ωB97M-V//r2SCAN+rVV10 run on a-Si3N4 with an areal density of 4.3 per nm² for NH2 and 4.3 per nm² for NH, tetrakis(dimethylamido)hafnium adsorbed on a full inhibitor layer of octylphosphonic acid (bound by OctPO3H2 + NH2* → PC8H18O3* + NH3; 4.3 per nm²), less one molecule per cell,, lateral cell area: 1.16 nm² (remark: not checked against measurements; one patch of a glass that a learned potential made; the reference layer relaxed to a lower form; the slab has a lower form) finished: energy of molecular adsorption, with negative values meaning bound = -0.76 eV
r2SCAN+rVV10 run on amorphous Ta2O5 with 4.7 OH per nm², carrying the product of O-H* + MoO2Br2 → O-MoO2Br* + HBr, H2 adsorbed, lateral cell area: 1.27 nm² (remark: not checked against measurements; one patch of a glass that a learned potential made; the precursor's own reaction is doubtful; the reference surface relaxed to a lower form; the slab has a lower form) finished: energy of molecular adsorption, with negative values meaning bound = -0.10 eV
rev-vdW-DF2//r2SCAN+rVV10 run on bare Cu(111) surface, tricarbonyl(trimethylenemethane)ruthenium adsorbed on a full inhibitor layer of imidazole (bound by imidazole → C3H3N2* + ½ H2; 6.1 per nm²), less one molecule per cell,, lateral cell area: 1.48 nm² (remark: not checked against measurements) finished: energy of molecular adsorption, with negative values meaning bound = -0.47 eV
rev-vdW-DF2//r2SCAN+rVV10 run on clean TiN(100) surface, RuO4 adsorbed on a full inhibitor layer of butanoic acid (bound by nPrCOOH → C4H7O2* + ½ H2; 5.6 per nm²), lateral cell area: 1.78 nm² (remark: not checked against measurements; its electronic state is in doubt; the adsorbed precursor is ionized, so this holds only at about one per cell) finished: energy of molecular adsorption, with negative values meaning bound = -0.98 eV
optB88-vdW//r2SCAN+rVV10 run on clean CoSi2(111) surface with Si-Co-Si trilayer termination, MoF6 adsorbed, lateral cell area: 1.10 nm² (remark: not checked against measurements; includes a rearrangement of the surface; the adsorbed molecule has a nearly broken bond) finished: energy of molecular adsorption, with negative values meaning bound = -1.59 eV
r2SCAN+rVV10 run on amorphous HfO2 with 6.7 OH per nm², bis(cyclopentadienyl)cobalt adsorbed, 1.19 nm² cell (remark: not checked against measurements; one patch of a glass that a learned potential made) finished: energy of molecular adsorption, with negative values meaning bound = -1.05 eV
r2SCAN+rVV10 run on bare Ru(0001), HfCl4 adsorbed on a full inhibitor layer of 1-hexene (bound by BuCHCH2 → C6H11* + ½ H2; 4.4 per nm²), less one molecule per cell,, 1.57 nm² cell (remark: not checked against measurements; it binds more strongly between the inhibitors) finished: energy of molecular adsorption, with negative values meaning bound = -0.74 eV
r2SCAN+rVV10 run on amorphous Al2O3 with 7.2 OH per nm², carrying the product of O-H* + MoO2Br2 → O-MoO2Br* + HBr, H2 adsorbed, lateral cell area: 1.11 nm² (remark: not checked against measurements; one patch of a glass that a learned potential made; the slab has a lower form) finished: energy of molecular adsorption, with negative values meaning bound = -0.12 eV